DFT results

Formula & Space group & Theory & Result & measured \\
\hline
Ba3NI3 & C2/m, No. 12 & r²SCAN+rVV10 & me* (12° from [100]) 0.33 m_0; electron effective mass at 12° from the normal to the ab plane 0.40 m_0; electron effective mass along b 0.47 m_0 & - \\
AgHfTeO6 & C2/c & r2SCAN meta-GGA & me* at 15° from [101] 1.3 m_0; electron effective mass along b 2.7 m_0; me* at 17° from [10−1] 10 m_0 & - \\
PtNiBi2O6 & R3, No. 146 & r²SCAN+U & in-plane electron effective mass m*ab 0.69 m_0; c-axis electron effective mass 0.67 m_0 & - \\
MnBr2·2H2O & C2/m & r²SCAN+U+rVV10 & electron effective mass at 26° from the normal to the ab plane 0.32 m_0; electron effective mass along b 0.39 m_0; me* (26° from [100]) 0.40 m_0 & - \\
BeHgCsF6 & C2, No. 5 & r2SCAN meta-GGA & me*[100] 13 m_0; c-axis electron effective mass 33 m_0 & - \\
titania & Pnma, No. 62 & r2SCAN meta-GGA & electron effective mass along b 2.0 m_0; c-axis electron effective mass 6.5 m_0; me*[100] 21 m_0 & TiO2 (anatase, I41/amd): electron mass = 1 m_e (approximate), electron mass = 1 m_e (single crystal) \\
C7H7BrN2O & P-1, No. 2 & r²SCAN+rVV10 & me* at 7° from [1−1−1] 1.4 m_0; me* at 2° from [11−1] 2.0 m_0; me* at 13° from [1−11] 19 m_0 & - \\
SnIn2S4 & Cmcm, No. 63 & r2SCAN meta-GGA & c-axis electron effective mass 0.26 m_0; me*[100] 0.33 m_0; electron effective mass along b 0.37 m_0 & - \\
NiRhRuO6 & P-31c & r²SCAN+U & in-plane electron effective mass m*ab 2.4 m_0; c-axis electron effective mass 17 m_0 & - \\
VMgTlBr6 & C2, No. 5 & r²SCAN+U+rVV10 & effective mass of electrons in the [101] direction 1.6 m_0; me* at 4° from [10−1] 4.6 m_0; electron effective mass along b 7.6 m_0 & - \\
LiTlTiF6 & P312 & r2SCAN meta-GGA & c-axis electron effective mass 24 m_0 & - \\
Cu2Sr2S3 & C2/m, No. 12 & r2SCAN meta-GGA & electron effective mass at 3° from the normal to the ab plane 0.30 m_0; electron effective mass along b 0.48 m_0; me* (3° from [100]) 0.96 m_0 & - \\
BeLa3SbS7 & P6_3, No. 173 & r2SCAN meta-GGA & in-plane electron effective mass m*ab 2.7 m_0; c-axis electron effective mass 1.8 m_0 & - \\
Nb3SeCl7 & P3m1 & r²SCAN+rVV10 & in-plane electron effective mass m*ab 6.4 m_0; c-axis electron effective mass 1.7 m_0 & - \\
C10H10N2O2S & Cc, No. 9 & r²SCAN+rVV10 & electron eff. mass (16° off the (100) normal) 1.8 m_0; electron effective mass along b 4.2 m_0; electron effective mass at 16° from the c axis 28 m_0 & - \\
Rb5SiO5H & C2/m, No. 12 & r2SCAN meta-GGA & me* (22° from [100]) 0.45 m_0; electron effective mass along b 0.47 m_0; me* at 3° from [101] 0.52 m_0 & - \\